Relaxed structures from a DFT study of MoOCl4 adsorbed on Si-terminated Mo3Si(110) precovered with 14.8 H per nm²

They can include metastable forms and reference structures, such as a clean host or a free molecule. Learned potentials proposed many of the starting structures, and made any amorphous part.

A slab (Cl4H20Mo49OSi24), relaxed in rev-vdW-DF2 with the first 32 atoms held:
98
Lattice="11.9807 0 0 -3.9936 11.2955 0 0 0 25" pbc="T T F"
Si 5.99 0 6
Si 9.984 1.412 6
Si 1.997 2.824 6
Si 5.99 4.236 6
Si -1.997 5.648 6
Si 1.997 7.06 6
Si 5.99 8.472 6
Si -1.997 9.884 6
Mo 0.499 0.706 6.865
Mo 3.494 0.706 6.865
Mo -0.499 3.53 6.865
Mo 8.486 3.53 6.865
Mo 4.493 6.354 6.865
Mo 7.488 6.354 6.865
Mo 0.499 9.178 6.865
Mo 3.494 9.178 6.865
Mo 7.987 0.706 7.729
Mo 5.99 2.118 7.729
Mo 3.994 3.53 7.729
Mo 1.997 4.942 7.729
Mo 0 6.354 7.729
Mo -1.997 7.766 7.729
Mo 7.987 9.178 7.729
Mo 5.99 10.589 7.729
Mo 1.498 2.118 8.594
Mo 10.483 2.118 8.594
Mo 6.489 4.942 8.594
Mo 9.485 4.942 8.594
Mo 2.496 7.766 8.594
Mo 5.491 7.766 8.594
Mo -1.498 10.589 8.594
Mo 1.498 10.589 8.594
Si 3.988 1.406 9.409
Si 7.983 2.823 9.417
Si -0.01 4.226 9.412
Si 7.981 7.044 9.393
Si -0.008 8.455 9.438
Si 3.981 5.659 9.457
Si 4 9.891 9.462
Si 7.975 11.285 9.46
Mo 6.544 0.763 10.34
Mo 5.415 3.47 10.267
Mo 2.539 3.606 10.311
Mo 1.426 6.306 10.3
Mo -2.527 9.102 10.293
Mo 6.509 9.213 10.349
Mo 9.452 0.649 10.359
Mo -1.462 6.399 10.355
Mo 1.988 0.721 11.123
Mo 0.004 2.133 11.15
Mo 9.968 3.519 11.11
Mo 7.982 4.945 11.123
Mo 5.975 6.361 11.139
Mo 1.976 9.179 11.112
Mo -0.018 10.573 11.069
Mo 3.969 7.746 11.175
Mo 4.388 1.997 12.08
Mo 7.615 2.278 12.101
Mo 0.374 4.757 12.117
Mo 8.382 7.573 12.059
Mo 4.386 10.451 12.245
Mo 7.593 10.678 12.217
Mo 3.57 5.005 12.294
Mo -0.426 7.857 12.404
H 3.244 0.376 12.475
H 0.661 0.954 12.542
H 8.751 3.813 12.523
H 0.727 9.51 12.537
H -0.74 3.245 12.56
Si 5.923 4.129 12.609
H 7.264 6.098 12.574
H 4.708 6.593 12.558
H 3.288 8.88 12.576
Si -2.123 9.708 12.632
Si 6.12 0.105 12.72
Si 1.894 6.823 12.66
Si 2.042 2.966 12.79
Si 9.926 1.225 12.895
Si -1.911 5.764 12.916
Si 6.093 8.585 12.917
H 0.895 7.666 13.71
H -1.062 9.04 13.725
H -3.268 10.348 13.679
H 3.41 10.78 13.723
O 5.077 0.8 13.812
H 0.331 4.821 13.84
H 8.472 7.68 13.777
H 4.973 10.027 13.811
H 7.025 11.176 13.78
H -0.953 7.091 13.863
H 10.111 1.881 14.232
H 9.675 5.226 14.253
H 5.829 7.979 14.26
Mo 4.77 2.856 14.419
Cl 7.276 2.596 14.594
Cl 3.951 5.12 14.845
Cl 2.194 2.31 14.87
Cl 4.887 2.128 16.643

A slab (Cl4H20Mo49OSi24, net moment 0.6 μB), relaxed in rev-vdW-DF2 with the first 32 atoms held:
98
Lattice="11.9807 0 0 -3.9936 11.2955 0 0 0 25" pbc="T T F"
Si 5.99 0 6
Si 9.984 1.412 6
Si 1.997 2.824 6
Si 5.99 4.236 6
Si -1.997 5.648 6
Si 1.997 7.06 6
Si 5.99 8.472 6
Si -1.997 9.884 6
Mo 0.499 0.706 6.865
Mo 3.494 0.706 6.865
Mo -0.499 3.53 6.865
Mo 8.486 3.53 6.865
Mo 4.493 6.354 6.865
Mo 7.488 6.354 6.865
Mo 0.499 9.178 6.865
Mo 3.494 9.178 6.865
Mo 7.987 0.706 7.729
Mo 5.99 2.118 7.729
Mo 3.994 3.53 7.729
Mo 1.997 4.942 7.729
Mo 0 6.354 7.729
Mo -1.997 7.766 7.729
Mo 7.987 9.178 7.729
Mo 5.99 10.589 7.729
Mo 1.498 2.118 8.594
Mo 10.483 2.118 8.594
Mo 6.489 4.942 8.594
Mo 9.485 4.942 8.594
Mo 2.496 7.766 8.594
Mo 5.491 7.766 8.594
Mo -1.498 10.589 8.594
Mo 1.498 10.589 8.594
Si 3.986 1.405 9.394
Si 7.974 2.804 9.431
Si 0.015 4.253 9.449
Si 3.987 5.646 9.447
Si 7.991 7.077 9.427
Si -0.011 8.466 9.426
Si 4.004 9.887 9.384
Si 0.009 0.007 9.453
Mo 9.454 0.677 10.296
Mo 6.541 0.763 10.345
Mo 5.46 3.462 10.291
Mo 2.515 3.6 10.342
Mo -1.456 6.405 10.338
Mo 6.554 9.253 10.344
Mo 1.449 6.296 10.378
Mo -2.568 9.111 10.382
Mo 2.002 0.729 11.141
Mo 9.962 3.52 11.083
Mo 7.968 4.913 11.074
Mo 5.993 6.367 11.113
Mo 4.013 7.791 11.1
Mo 2.004 9.209 11.087
Mo 0.007 10.597 11.089
Mo 0.01 2.145 11.179
Mo 4.371 10.46 12.037
Mo 4.388 1.934 12.052
Mo -0.4 7.844 12.095
Mo 3.594 5.055 12.199
Mo 8.428 7.528 12.226
Mo 7.558 2.204 12.34
Mo 0.306 4.938 12.262
Mo 7.562 10.687 12.327
H 0.751 9.408 12.439
H 0.693 0.995 12.547
H 7.229 6.012 12.544
H 4.652 6.643 12.506
H 3.302 8.908 12.503
H 3.291 0.355 12.57
H -0.668 3.293 12.554
Si 5.865 4.058 12.629
Si 9.919 1.233 12.697
Si 9.785 5.389 12.741
Si -2.078 9.78 12.739
Si 2.035 7.03 12.831
Si 6.012 8.637 12.842
Si 6.091 0.13 12.912
Si 2.155 2.93 12.854
H 8.896 2.093 13.659
H 6.971 3.418 13.668
H 4.735 4.716 13.674
H 2.931 5.581 13.714
H -3.252 10.526 13.736
H 7.058 1.447 13.827
H 4.441 2.065 13.774
O -1.065 9.002 13.835
H 6.913 10.165 13.835
H 4.385 10.442 13.765
H 1.704 2.584 14.241
H 2.214 7.661 14.174
H 5.697 8.091 14.197
H 1.705 10.874 14.244
Mo -1.338 6.963 14.389
Cl 0.488 5.298 14.717
Cl 8.387 7.757 14.683
Cl 9.393 4.773 14.942
Cl -0.831 7.609 16.586

A slab (Cl4H20Mo49OSi24, net moment 0.6 μB), relaxed in rev-vdW-DF2 with the first 32 atoms held:
98
Lattice="11.9807 0 0 -3.9936 11.2955 0 0 0 25" pbc="T T F"
Si 5.99 0 6
Si 9.984 1.412 6
Si 1.997 2.824 6
Si 5.99 4.236 6
Si -1.997 5.648 6
Si 1.997 7.06 6
Si 5.99 8.472 6
Si -1.997 9.884 6
Mo 0.499 0.706 6.865
Mo 3.494 0.706 6.865
Mo -0.499 3.53 6.865
Mo 8.486 3.53 6.865
Mo 4.493 6.354 6.865
Mo 7.488 6.354 6.865
Mo 0.499 9.178 6.865
Mo 3.494 9.178 6.865
Mo 7.987 0.706 7.729
Mo 5.99 2.118 7.729
Mo 3.994 3.53 7.729
Mo 1.997 4.942 7.729
Mo 0 6.354 7.729
Mo -1.997 7.766 7.729
Mo 7.987 9.178 7.729
Mo 5.99 10.589 7.729
Mo 1.498 2.118 8.594
Mo 10.483 2.118 8.594
Mo 6.489 4.942 8.594
Mo 9.485 4.942 8.594
Mo 2.496 7.766 8.594
Mo 5.491 7.766 8.594
Mo -1.498 10.589 8.594
Mo 1.498 10.589 8.594
Si 3.984 1.408 9.395
Si 7.976 2.807 9.432
Si 0.018 4.259 9.441
Si 7.993 7.076 9.426
Si -0.01 8.466 9.425
Si 3.999 9.883 9.38
Si 0.012 0.003 9.476
Si 3.992 5.649 9.451
Mo 9.441 0.675 10.294
Mo 6.536 0.77 10.346
Mo 5.465 3.461 10.295
Mo 2.521 3.604 10.336
Mo -1.451 6.404 10.34
Mo 6.555 9.256 10.343
Mo 1.452 6.299 10.38
Mo -2.563 9.101 10.381
Mo 2.012 0.735 11.148
Mo 9.97 3.531 11.084
Mo 7.972 4.916 11.078
Mo 5.998 6.373 11.117
Mo 4.013 7.794 11.103
Mo 2.004 9.21 11.084
Mo 0.011 10.598 11.085
Mo 0.02 2.166 11.154
Mo 4.366 10.452 12.036
Mo 4.386 1.935 12.057
Mo -0.411 7.852 12.099
Mo 3.597 5.058 12.201
Mo 8.427 7.514 12.228
Mo 0.31 4.941 12.262
Mo 7.576 10.747 12.268
Mo 7.549 2.201 12.367
H 0.749 9.405 12.438
H 0.701 1.016 12.546
H 4.658 6.645 12.508
H 3.298 8.898 12.51
H 3.318 0.352 12.575
Si 9.887 1.266 12.636
H -0.636 3.273 12.563
Si 5.869 4.069 12.63
H 7.218 6.004 12.551
Si 9.79 5.388 12.747
Si -2.102 9.8 12.725
Si 2.033 7.031 12.829
Si 6.01 8.636 12.828
Si 6.085 0.118 12.908
Si 2.159 2.942 12.856
H 10.809 0.361 13.728
H 8.892 2.051 13.686
H 6.957 3.423 13.683
H 4.735 4.715 13.675
H 2.939 5.593 13.715
H -3.374 10.359 13.726
H 7.017 1.453 13.843
H 4.433 2.074 13.778
O -1.095 9.021 13.824
H 4.44 10.526 13.76
H 1.699 2.59 14.238
H 2.201 7.667 14.171
H 5.699 8.105 14.194
H 1.7 10.858 14.239
Mo -1.357 6.978 14.393
Cl 0.485 5.319 14.716
Cl 8.364 7.759 14.68
Cl 9.394 4.778 14.953
Cl -0.842 7.634 16.584

A slab (Cl4H20Mo49OSi24), relaxed in rev-vdW-DF2 with the first 32 atoms held:
98
Lattice="11.9807 0 0 -3.9936 11.2955 0 0 0 25" pbc="T T F"
Si 5.99 0 6
Si 9.984 1.412 6
Si 1.997 2.824 6
Si 5.99 4.236 6
Si -1.997 5.648 6
Si 1.997 7.06 6
Si 5.99 8.472 6
Si -1.997 9.884 6
Mo 0.499 0.706 6.865
Mo 3.494 0.706 6.865
Mo -0.499 3.53 6.865
Mo 8.486 3.53 6.865
Mo 4.493 6.354 6.865
Mo 7.488 6.354 6.865
Mo 0.499 9.178 6.865
Mo 3.494 9.178 6.865
Mo 7.987 0.706 7.729
Mo 5.99 2.118 7.729
Mo 3.994 3.53 7.729
Mo 1.997 4.942 7.729
Mo 0 6.354 7.729
Mo -1.997 7.766 7.729
Mo 7.987 9.178 7.729
Mo 5.99 10.589 7.729
Mo 1.498 2.118 8.594
Mo 10.483 2.118 8.594
Mo 6.489 4.942 8.594
Mo 9.485 4.942 8.594
Mo 2.496 7.766 8.594
Mo 5.491 7.766 8.594
Mo -1.498 10.589 8.594
Mo 1.498 10.589 8.594
Si 3.994 1.414 9.39
Si 7.985 2.812 9.446
Si 0.007 4.231 9.446
Si 3.999 5.645 9.426
Si 7.986 7.068 9.423
Si -0.003 8.475 9.399
Si 3.997 9.877 9.404
Si 7.98 11.29 9.461
Mo 9.454 0.659 10.317
Mo 6.546 0.754 10.345
Mo 5.476 3.453 10.313
Mo 1.467 6.263 10.305
Mo -1.44 6.418 10.263
Mo 2.532 3.592 10.358
Mo -2.583 9.146 10.355
Mo 6.529 9.231 10.353
Mo 2.015 0.697 11.134
Mo 0.039 2.124 11.135
Mo 9.992 3.534 11.137
Mo 7.989 4.927 11.134
Mo 5.974 6.355 11.116
Mo 1.962 9.167 11.128
Mo 0.046 10.574 11.07
Mo 3.966 7.73 11.154
Mo -0.39 7.907 12.041
Mo 4.395 1.905 12.054
Mo 8.334 7.617 12.102
Mo 4.355 10.424 12.058
Mo 0.39 4.924 12.204
Mo 3.548 5.021 12.243
H 3.278 0.342 12.547
H 0.68 0.991 12.532
Mo 7.543 2.187 12.459
H -0.644 3.265 12.531
H 7.203 6.028 12.546
H 4.642 6.626 12.523
H 3.26 8.929 12.538
Mo 7.541 10.691 12.48
H 8.657 3.767 12.556
Si -1.938 5.763 12.608
Si 9.868 1.258 12.657
Si 5.849 4.062 12.66
Si -2.093 9.794 12.722
Si 1.918 6.978 12.78
Si 6.042 0.06 12.928
Si 2.174 2.89 12.869
Si 5.996 8.612 12.897
H 2.814 4.482 13.73
H 4.795 4.794 13.709
H 10.888 0.547 13.788
H 4.387 2.026 13.78
H 8.829 1.974 13.779
H 6.888 3.345 13.769
O -1.009 9.07 13.762
H 4.395 10.442 13.786
H -3.222 10.54 13.798
H 6.977 1.391 13.884
H 7.002 9.879 13.9
H 1.697 2.48 14.223
H 5.698 8.025 14.244
H 1.692 10.836 14.285
Mo -0.708 7.025 14.387
Cl 8.728 7.316 14.574
Cl 0.058 4.718 14.785
Cl 1.816 7.521 14.902
Cl -0.882 7.723 16.62

A slab (H20Mo48Si24), relaxed in rev-vdW-DF2 with the first 32 atoms held:
92
Lattice="11.9807 0 0 -3.9936 11.2955 0 0 0 25" pbc="T T F"
Si 5.99 0 6
Si 9.984 1.412 6
Si 1.997 2.824 6
Si 5.99 4.236 6
Si -1.997 5.648 6
Si 1.997 7.06 6
Si 5.99 8.472 6
Si -1.997 9.884 6
Mo 0.499 0.706 6.865
Mo 3.494 0.706 6.865
Mo -0.499 3.53 6.865
Mo 8.486 3.53 6.865
Mo 4.493 6.354 6.865
Mo 7.488 6.354 6.865
Mo 0.499 9.178 6.865
Mo 3.494 9.178 6.865
Mo 7.987 0.706 7.729
Mo 5.99 2.118 7.729
Mo 3.994 3.53 7.729
Mo 1.997 4.942 7.729
Mo 0 6.354 7.729
Mo -1.997 7.766 7.729
Mo 7.987 9.178 7.729
Mo 5.99 10.589 7.729
Mo 1.498 2.118 8.594
Mo 10.483 2.118 8.594
Mo 6.489 4.942 8.594
Mo 9.485 4.942 8.594
Mo 2.496 7.766 8.594
Mo 5.491 7.766 8.594
Mo -1.498 10.589 8.594
Mo 1.498 10.589 8.594
Si 3.998 1.403 9.403
Si -0.001 4.224 9.416
Si 4 5.638 9.427
Si 7.975 7.056 9.424
Si -0.002 8.476 9.415
Si 3.989 9.874 9.414
Si 7.968 11.293 9.445
Si 7.984 2.812 9.454
Mo 6.525 0.744 10.349
Mo 9.438 0.654 10.317
Mo 5.47 3.454 10.316
Mo 2.561 3.587 10.346
Mo 1.469 6.256 10.295
Mo -1.433 6.438 10.302
Mo -2.593 9.134 10.305
Mo 6.511 9.247 10.345
Mo 1.991 0.694 11.096
Mo 0.022 2.125 11.125
Mo 9.987 3.546 11.139
Mo 7.995 4.939 11.129
Mo 5.976 6.354 11.125
Mo 3.958 7.729 11.136
Mo 1.939 9.153 11.133
Mo -0.006 10.533 11.143
Mo 0.431 4.865 12.032
Mo 8.425 7.66 12.014
Mo 4.383 1.911 12.076
Mo -0.427 7.838 12.116
Mo 4.351 10.408 12.079
Mo 3.554 5.025 12.312
Mo 7.568 10.688 12.44
H 3.259 0.412 12.533
H 0.695 0.975 12.51
Mo 7.54 2.183 12.46
H -0.63 3.238 12.529
H 8.649 3.758 12.544
H 7.246 6.113 12.524
H 4.661 6.627 12.526
H 3.27 8.908 12.54
Si 9.869 1.235 12.647
Si 5.856 4.064 12.651
Si -1.899 5.785 12.69
Si 1.876 6.937 12.729
Si -2.034 9.668 12.705
Si 6.035 0.052 12.923
Si 2.171 2.898 12.854
Si 6.011 8.63 12.863
H 4.79 4.788 13.729
H -3.085 10.559 13.716
H 10.919 0.531 13.761
H 4.373 1.992 13.805
H 8.847 1.972 13.767
H 6.898 3.352 13.764
H 2.892 4.506 13.826
H 4.406 10.416 13.808
H 6.986 1.402 13.893
H 7.102 9.871 13.884
H 1.596 2.563 14.199
H 5.831 7.977 14.201
H 1.702 10.852 14.294
